1. ZnGaInO$_{4}$ (space group No. 10), N-Zn pair (N$_{O}$–Zn$_{Ga}$), chemically ordered alloy: r2SCAN (remark: the host may rearrange around N_O–Zn_Ga(+4); N_O–Zn_Ga(+4) may not be converged; N_O(+4) may not be converged) binding energy (positive if they attract) (N_O(+4) + Zn_Ga(0) → N_O–Zn_Ga(+4)) 1.21 eV
2. Mn3Cl7F (space group Cm): r2SCAN+U+rVV10 formation energy -1.50 eV per atom
3. MgHgCd2S4 (space group I-42m): r2SCAN+rVV10 energy above hull 29 meV/atom, cohesive energy 3.04 eV/atom, density 4.90 g/cm³, formation energy with spin-orbit coupling -0.851 eV/atom
4. Ti$_{2}$Tb$_{2}$O$_{5}$S$_{2}$ (space group No. 139), H interstitial defect (H$_{i}$), in the growth limit that most favours this defect: r2SCAN with HSE06 band edges formation energy with Fermi level in mid gap 1.05 eV
5. PdSeO₃ (space group C2/m), Nd on the Pd site: r2SCAN+rVV10 with HSE06 band edges (remark: further charges may be stable) unpaired electrons outside 4f shells (charge +1) 0.00, unpaired electrons outside 4f shells (charge 0) 1
6. Ba$_{3}$As$_{2}$O$_{8}$ (space group No. 166), substitutional Cl impurity at the O site (Cl$_{O}$), Wyckoff 6c, x = 0, y = 0, z = 0.33, in the chemical potential limit that most favors the defect: r2SCAN with HSE06 band edges (remark: further charges may be stable) formation energy with Fermi level in mid gap 2.34 eV
7. Mg8ZnN6 (space group P63/mcm), (11-20) surface, ending in Mg6N3 over Mg4Zn2N6: r2SCAN surface energy 1.41 J/m²
8. MnCa$_{3}$N$_{3}$ (space group No. 63): r2SCAN nearest neighbours (Mn–N) 1.77 Å, nearest neighbours (Ca–N) 2.38 Å
9. half-Heusler SnAuMg(100) slab, a half layer of Au termination above MgSn: r2SCAN tensile surface stress averaged over directions 0.2 N/m
10. alpha-quartz GeO$_{2}$, Ge vacancy (V$_{Ge}$): PBE0 (remark: v_Ge(-4) may not be converged; v_Ge can rearrange into a lower defect) metastable transition level above valence band (-3/-4) 4.60 eV
11. ZnTe (space group No. 186), Te vacancy (V$_{Te}$), on the 2b lattice site, (x, y, z) = (1/3, 2/3, 0.84): r2SCAN+rVV10 with HSE06 band edges (remark: further charges may be stable) transition level above valence band (+2/0) 0.81 eV, transition level below conduction band (+2/0) 1.52 eV, transition level above valence band (0/-2) 1.47 eV, transition level below conduction band (0/-2) 0.85 eV
12. Co$_{3}$YO$_{6}$ (space group No. 12), H interstitial defect (H$_{i}$): r2SCAN with HSE06 band edges zero phonon line (hole capture at charge 0) 2.48 eV, relaxation energy (hole capture at charge 0) 0.68 eV, mean phonon energy (hole capture at charge 0) 48 meV, lower bound on the Huang Rhys factor (hole capture at charge 0) 14.3, classical barrier to nonradiative capture (hole capture at charge 0) 1.18 eV, emission peak if radiative (hole capture at charge 0) 1.80 eV
13. Mg(NO$_{3}$)$_{2}$·2H$_{2}$O(100) slab (space group No. 14), O termination above H: r2SCAN+rVV10 outer atoms move out from slab middle (O) -0.17 Å
14. SmTlSe$_{2}$(0001) slab (space group No. 166), a half layer of Tl termination above Se: r2SCAN+rVV10 (remark: 4f levels left out) tensile surface stress averaged over directions 0.2 N/m
15. PdSi0.75Sn0.25 (space group Pnma), random alloy: r2SCAN mean nearest neighbour distances (Pd–Si) 2.53 Å, mean nearest neighbour distances (Pd–Sn) 2.70 Å, mean nearest neighbour distances (Si–Si) 2.89 Å, mean nearest neighbour distances (Si–Sn) 2.98 Å, mean nearest neighbour distances (Sn–Sn) 3.02 Å
16. WCaO$_{4}$(101) slab (space group No. 88), CaO termination above O, from the bulk band edges: HSE06 ionization potential 7.18 eV
17. C$_{32}$H$_{28}$F$_{6}$N$_{8}$O$_{4}$Zn (space group No. 2), substitutional S impurity at the F site (S$_{F}$), site multiplicity 2, Wyckoff letter i, coordinates 0.5, 1.0, 0.66: r2SCAN+rVV10 with HSE06 band edges unpaired electrons (charge +1) 0.00, unpaired electrons (charge 0) 1, unpaired electrons (charge -1) 0.00
18. Zn4Se3S (space group R3m), (11-20) surface, ending in Zn4Se3S over Zn4Se3S, from the bulk band edges: r2SCAN ionization potential 5.93 eV
19. CuHf$_{4}$P(100) slab (space group No. 124), a half layer of Cu termination above Hf: r2SCAN work function 3.80 eV
20. Pd$_{3}$P$_{2}$S$_{8}$ (space group No. 164), native S interstitial (S$_{i}$): r2SCAN+rVV10 with HSE06 band edges emission width at 300 K (electron capture at charge +1) 0.46 eV
21. Ga$_{8}$CoY$_{2}$(100) slab (space group No. 123), 5 Ga termination above Y$_{2}$CoGa$_{3}$: r2SCAN work function 4.54 eV
22. NiTiP(001) slab (space group No. 62), Ni termination above P: r2SCAN tensile surface stress averaged over directions 1.9 N/m
23. BaCaCr$_{2}$O$_{8}$ (10$\bar{1}$0) surface (space group No. 164), O (out of CrO$_{2}$) termination above CrO (out of CrO$_{2}$) and 2 O, from the bulk band edges: r2SCAN ionization potential 8.74 eV
24. Zr$_{6}$SrO$_{2}$F$_{22}$ (space group No. 186), O vacancy (V$_{O}$), growth environment in which the defect forms most readily, lattice site 2b (1/3, 2/3, 0.35): r2SCAN with HSE06 band edges (remark: further charges may be stable; The perfect crystal gains by a distortion that a defect or a carrier set off in another calculation, so it is probably unstable at 0 K, and these numbers are for the undistorted form) formation energy with Fermi level in mid gap -3.66 eV